First-principles data

La2AsTe (R-3m) (+1% biaxial strain in the (11-20) plane) was studied in PET-OMat-S (machine-learned potential), where its strain energy per atom equals 2.110 meV atom⁻¹ and its average in-plane stress (σxx + σyy)/2 (tensile > 0) equals 1.044 GPa.

Within r2SCAN+rVV10, the strontium nickel fluoride SrNiF₆ (R3̄m) ((112̄0) plane strained biaxially by -4.5%) is found to have a strain energy per atom of 26.64 meV atom⁻¹ and an average in-plane stress (σxx + σyy)/2 (tensile > 0) of -9.051 GPa.

scheelite-type LuVO₄ (I4₁/a) (+2.4% (110) biaxial strain, out-of-plane dimension fixed) was studied in PBEsol, where its strain energy per atom equals 13.55 meV atom⁻¹ and its average in-plane stress (σxx + σyy)/2 (tensile > 0) equals 7.632 GPa.

Within rVV10, ordered WS₀.₇₅Se₁.₂₅ (P3m1) ((0001) plane strained biaxially by +1.2%) is found to have a strain energy per atom of 4.091 meV atom⁻¹ and an average in-plane stress (σxx + σyy)/2 (tensile > 0) of 2.644 GPa.

Within LDA, 4H-ZnS (+0.5% uniaxial deformation along [0001]) is found to have a strain energy per atom of 0.164 meV atom⁻¹ and a tension-positive uniaxial stress of 0.667 GPa.

Within r2SCAN, ZnGaAlS2O2 (C2) (+1% biaxial strain in the (001) plane) is found to have a strain energy per atom of 1.761 meV atom⁻¹ and an average in-plane stress (σxx + σyy)/2 (tensile > 0) of 1.694 GPa.

wurtzite GaN (P6₃mc) (ε = +2.4% along [11̄00], all other strain components zero) was studied in PET-OMat-S (machine-learned potential), where its strain energy per atom equals 6.980 meV atom⁻¹ and its tension-positive uniaxial stress equals 7.719 GPa.

Within r2SCAN, GaBP₂ (R3m) ((101̄0) plane strained biaxially by +1.5%) is found to have a strain energy per atom of 6.029 meV atom⁻¹ and an average in-plane stress (σxx + σyy)/2 (tensile > 0) of 3.993 GPa.

Within BLYP, beta-HgS (-1% uniaxial deformation along [001]) is found to have a strain energy per atom of 0.197 meV atom⁻¹ and a tension-positive uniaxial stress of -0.204 GPa.

Within LDA, ordered InSe₀.₇₅S₀.₂₅ (R3m) ((0001) plane strained biaxially by +2%) is found to have a strain energy per atom of 5.545 meV atom⁻¹ and an average in-plane stress (σxx + σyy)/2 (tensile > 0) of 1.572 GPa.

Within GFN1-xTB (tight binding), c-BP (-1% uniaxial deformation along [110]) is found to have a strain energy per atom of 1.240 meV atom⁻¹ and a tension-positive uniaxial stress of -3.369 GPa.

Cs₄RbCuO₂Te (P4/mmm) ([110], [001] shear strain component = +2.25%) was studied in PBEsol+U, where its strain energy per atom equals 0.254 meV atom⁻¹ and its tangential stress equals 0.102 GPa.

CdInGaSe₂Te₂ (C2) (-2.4% uniaxial deformation along [001]) was studied in AM05, where its strain energy per atom equals 1.599 meV atom⁻¹ and its tension-positive uniaxial stress equals -0.635 GPa.

Within AM05, baddeleyite-type NbNO (P21/c) (+0.5% biaxial strain in the (010) plane) is found to have a strain energy per atom of 0.607 meV atom⁻¹ and an average in-plane stress (σxx + σyy)/2 (tensile > 0) of 2.239 GPa.

the hafnium tin platinum selenide HfSnPt₂Se₈ (P2/m) (+2.4% uniaxial deformation along [100]) was studied in MACE-MPA-0+D3(BJ) (machine-learned potential), where its strain energy per atom equals 2.717 meV atom⁻¹ and its tension-positive uniaxial stress equals 1.583 GPa.

Within PBEsol, Hg2Cd2Se3Te (Pm) (+1.5% biaxial strain in the (100) plane, other dimensions held) is found to have a strain energy per atom of 4.420 meV atom⁻¹ and an average in-plane stress (σxx + σyy)/2 (tensile > 0) of 1.528 GPa.